{"compound": "Ir2Pt6BeSi3", "space_group": "P-4m2", "system": "(114) surface", "method": "DFT-r2SCAN", "work function [eV]": 5.2}
{"compound": "TiTe", "space_group": "P4/nmm", "method": "r²SCAN+D4", "shear modulus [GPa]": 34, "Young's modulus [GPa]": 81}
{"compound": "Cu₃SnO₄", "space_group": "C2/m", "method": "r²SCAN+U", "volume [Å³/atom]": 13}
{"compound": "Ga5Al3As8", "space_group": "P-4", "method": "HSEsol", "formation energy [eV/atom]": -0.5}
{"compound": "Li₂InGa₂Ge₂As", "space_group": "P3m1", "method": "r²SCAN+rVV10", "shear modulus [GPa]": 44, "Young's modulus [GPa]": 106}
{"compound": "Ti2Be3Si", "space_group": "P63/mmc", "method": "DFT-r2SCAN", "shear modulus [GPa]": 105, "Young's modulus [GPa]": 253}
{"compound": "Na₂SnGeI₃Br₃", "space_group": "R3", "method": "r²SCAN+rVV10", "magnetic moment [μB/atom]": 0.0}
{"compound": "RhPS", "space_group": "P1", "method": "r²SCAN+rVV10", "magnetic moment [μB/atom]": 0.0}
{"compound": "GaSb3O6", "space_group": "P21/c", "method": "r²SCAN+rVV10", "magnetic moment [μB/atom]": 0.0}
{"compound": "Rb7Na3Er4(IO3)F21", "space_group": "R3", "method": "r²SCAN+rVV10", "shear modulus [GPa]": 23, "Young's modulus [GPa]": 59}
{"compound": "TiW₃P₄", "space_group": "P6̄m2", "method": "DFT-r2SCAN", "density [g/cm³]": 9.48, "energy above competing phases [meV/atom]": 1083, "cohesive energy [eV/atom]": 4.84, "states at Fermi level [per eV per atom]": 0.53}
{"compound": "Mg₂CdAs₂", "space_group": "I4₁/acd", "method": "DFT-r2SCAN", "density [g/cm³]": 4.24, "energy above competing phases [meV/atom]": 15, "cohesive energy [eV/atom]": 2.62}